DFT results

According to DFT-r2SCAN, cleavage through a sheet of As on Mo sites in the (100) plane of cubic Mo (molybdenum) [Im-3m, cubic] (2.52 As atoms/nm² (1 per 4 primitive in-plane cells), charge-neutral supercell, cleavage plane between atomic layers 1.58 Å apart, As in the crystal prior to cleavage) (remark: r2SCAN probably overstates the clean faces' magnetism) has a partial charge on arsenic from Bader analysis of -0.81 e, a d_min(As-Mo) of 2.746 Å and an expansion perpendicular to the sheet of 0.00 Å.
At the rev-vdW-DF2 level, the band of the Si-O stretch of OH bonded to Hf and Si (one mode per cell) at the reacting site after the step Hf-O-H* + TiCl4 → Hf-O-TiCl3* + HCl (earlier: HfCl4 binds at O-H and loses Cl as HCl, then H2O replaces the grafted group's Cl with OH, releasing HCl (three times)) on α-cristobalite SiO2(101) with a single-silanol density of 4.9 nm⁻² (supercell cross-section 1.6 nm²) (remark: such values missed their lab check in r2SCAN+rVV10; the product may have lower forms; less sure, as it couples to atoms that were held) shows a harmonic vibrational wavenumber ν̃ of 788 cm-1.
At the RPBE//r2SCAN+rVV10 level, the reaction H2O(g) + C2H5* → OH* + C2H6(g) (exchange with a surface group; the molecule's H atom bonds to the surface group's C atom, and the rest of the molecule stays on the surface) at a surface Ga atom on H/GaN(0001), with the reaction site excluded from the H coverage (75% H coverage of the top-layer atoms, H bonded to a neighbouring Ga, lateral cell area 1.05 nm²) (remark: not checked against measurements) shows a transition-state energy relative to the adsorbed state of 0.82 eV, a transition state energy with respect to the isolated reactants of 0.12 eV and an activation energy of the reverse reaction starting from the adsorbed products of 0.79 eV.
At the harmonic transition-state theory on r2SCAN+rVV10//rev-vdW-DF2 level, MoBr4* + Si* → MoBr3* + SiBr* on Si-terminated Mo5Si3(110) (remark: the same calculation in rev-vdW-DF2 missed its lab check on barriers; only an estimate, as no saddle converged) shows a lg(k_rev/s⁻¹) at 300 °C, site-normalised, unit coverages of -4.5.
At the DFT-HSE06 level, nitrogen vacancy near the Si3N4/GaN(1-100) interface (1.3 Å deep in the a-Si3N4 layer measured from interface 2, bonded to 3 Si) (remark: one site in one model; one charge is only metastable; not converged with the cell's size; this method missed its lab check; includes rebonding) shows a mass-weighted displacement ΔQ between charge states +1 and -1 of 5.9 amu^½ Å.
According to LDA on r2SCAN+rVV10 geometries, a shorted metal-ferroelectric-metal structure of Pca2_1 ZrO2(001) with N-terminated HfN(111) as top and bottom electrodes (d = 8 cation planes, B1-phase HfN strained to be commensurate with the film, one domain, abrupt junctions, P referred to the cubic fluorite parent phase) (remark: the same calculation in r2SCAN+rVV10 missed its lab check; an electrode reconstructed; includes any change in the interface's bonding) has a ΔφBn on switching P from pointing toward the electrode to pointing away from it of -0.18 eV.
At the DFT-r2SCAN level, an O atom (bonded to 2 In, 1 Ga and 1 Zn; 3.80 Å from the defect) at an O vacancy with one H 4.3 Å away (charge +1; as H on metal; the missing O was bonded to 2 In and 1 Ga; the metals nearest to the vacant site are Ga at 1.9 Å, In at 2.4 Å, In at 2.9 Å, Zn at 3.3 Å and Zn at 4.0 Å) in amorphous InGaZnO4 of low density (4.75 g/cm³) (remark: not checked against measurements; a learned potential made the glass; without the cell's charged background, about 0.2 eV higher per unit of positive charge; with the core hole its sign may differ) shows an O 1s binding energy shift in the initial-state approximation, relative to the O mean in the pristine film of 0.86 eV and an initial-state O 1s core-level shift (CLS) from the same atom's binding energy in the pristine structure of 0.14 eV.
At the HSE06 on r2SCAN geometries level, cubic MgAl2O4 (magnesium aluminate) [Fd-3m, cubic] (spinel, shear system (111)[11-2], other stress components relaxed) (remark: past the first instability in r2SCAN; on a coarse k-mesh that may miss the band edges) shows a band gap at the r2SCAN maximum stress of 5.66 eV.